{"compound": "VSe", "space_group": "P63/mmc", "system": "-2% uniaxial strain along [0001]", "method": "PBEsol", "remark": "not the ground state; without LO-TO splitting", "highest optical phonon frequency at Γ [cm-1]": 256}
{"compound": "orthorhombic silyl chloride", "space_group": "Cmc21", "system": "external pressure of 4 GPa", "method": "rVV10", "remark": "without LO-TO splitting", "highest optical phonon frequency at Γ [cm-1]": 2309}
{"compound": "CsCl-type RhMn", "system": "ε_biax = +1.6% in the (110) plane", "experiment": "unstrained RhMn (tetragonal CuAu (L1_0) type, P4/mmm): ordered moment = 2.3 μB (for Mn, 77 K, neutron diffraction)", "method": "PBEsol", "electronic DOS in a window of about ±0.2 eV centered on the Fermi energy [states/eV per atom]": 0.785, "mean Fermi velocity ⟨vF⟩ [10⁵ m/s]": 3.958, "spin polarisation in the vicinity of the Fermi level [%]": 78.21, "largest single-site spin moment (m_max) [μ_B]": 3.462, "elastic strain energy [meV/atom]": 8.063, "mean biaxial stress (tension positive) [GPa]": 5.689}
{"compound": "rhombohedral Zn3Cd2S2Te3", "space_group": "R3m", "system": "external pressure of 1 GPa", "method": "Stillinger-Weber (force field)", "remark": "without LO-TO splitting", "highest optical phonon frequency at Γ [cm-1]": 422}